DFT results

crystal  case  functional  remark  result
bare CoSi2(111), ending in a Si-Co-Si trilayer  ordered monolayer of the thiol C18H38S (R-SH → RS* + ½ H2, R = octadecyl)  BEEF-vdW on rev-vdW-DF2 geometries  this kind of calculation missed its lab check  SAM packing density with the lowest energy per adsorbate (3.28 vs 4.1 vs 5.47) 3.28 molecules/nm²
wz-AlN containing Mg and Hf at overall cation-site fractions of 25% and 25%, with the dopants arranged in unbroken columns along [0001]  zero stress, Al$_{24}$Mg$_{12}$Hf$_{12}$N$_{48}$ supercell, lowest-energy unconstrained polarization switching path found for 48 formula units  PBEsol  not checked against measurements  transition-state energy for polarization switching, relative to the initial polar state 26.7 meV per formula unit
SiO$_{2}$(101) (α-cristobalite, 4.9 single silanols/nm²)  reaction O-B(OMe)2* + H2O → O-B(OH)(OMe)* + MeOH (co-reactant's ligand exchange; following O-H* + B(OMe)3 → O-B(OMe)2* + MeOH; the grafted B is bonded to one O of the surface), computational cell spanning 1.63 nm^2  transition-state theory on RPBE//r²SCAN+rVV10  r2SCAN+rVV10 missed its lab check on barriers; a higher saddle may lie on the way  lg(k/s⁻¹) for passage over the barrier from the adsorbed state at 300 °C 4.1; lg(k/s⁻¹) for passage over the barrier from the adsorbed state at 400 °C 5.2
(0001)-oriented wurtzite Al$_{0.86}$Sc$_{0.14}$N between short-circuited nitrogen-terminated TaN(111) electrodes  8-cation-layer film, minority cations ordered in zigzag chains, rocksalt TaN electrodes strained to the film lattice, monodomain with sharp interfaces, at the contact where P points toward the electrode  r²SCAN+rVV10  not checked against measurements; an electrode reconstructed  Al(film)–Ta(electrode) contacts per unit interface area 11.5 per nm²; minimum d(Al–Ta) across the interface (film Al, electrode Ta) 3.03 Å; average Al(film)–Ta(electrode) contact distance 3.23 Å; Sc(film)–Ta(electrode) contacts per unit interface area 4.9 per nm²; minimum d(Sc–Ta) across the interface (film Sc, electrode Ta) 3.17 Å; average Sc(film)–Ta(electrode) contact distance 3.36 Å
α-Al$_{2}$O$_{3}$  Ga–Ga complex (GaAl–GaAl), charge -1, spin 1/2, about C1 symmetry, nucleus: Ga with 4 O at 1.98 to 2.27 Å, part of the defect and with the most spin  PBEsol on HSE06 geometries  this charge is never the stable one  e²qQ/h for ⁶⁹Ga 21.5 MHz; ∫(ρ↑ − ρ↓) dV over the atom's Voronoi cell 0.366 electrons
amorphous ZnSnO3  reaction Sn-O + H2 → Sn-H + H-O of one molecule with one Sn-O bond, at one 2 Å bond picked as typical, with the attacked Sn bonded to 5 O, and the leaving O to 2 Sn and 1 Zn at angles of 126° and 132° to the bond  r²SCAN+rVV10  a learned potential made the glass; reducing the cations instead may be far more favourable; the attacked bond doesn't fully break  zero-point energy (ZPE) contribution to the transition state energy, referenced to the isolated molecule and the empty glass 0.08 eV; ZPE(products) − ZPE(free reactant molecule) − ZPE(empty glass) 0.23 eV
the reaction BH3* → BH2* + H* on Rh(211) precovered with 1.7 acac per nm²  1.78 nm² cell, acac: acetylacetonate  r²SCAN+rVV10//rev-vdW-DF2  the same calculation in rev-vdW-DF2 missed its lab check on clean surfaces' barriers; the slab's lower magnetic state isn't used  E$_{TS}$ − E$_{IS}$, with the adsorbed reactant as initial state 0.05 eV
β-Si$_{3}$N$_{4}$(0001) surface with 6.0 F atoms and 6.0 NH groups per nm²  etch step (*N)2(*NH)SiF + HF(g) + HF(g) → (*N)(*NH)SiF2 + *NH + HF(g) (HF breaking the Si-N back bond (to *N), with a second HF as the proton's relay), lateral cell size: 1.50 nm²  HSE06-D3(BJ)//r²SCAN+rVV10  not checked against measurements; a better way to the gas may need less; the product has a lower form  E$_{des}$ of the gaseous product 0.28 eV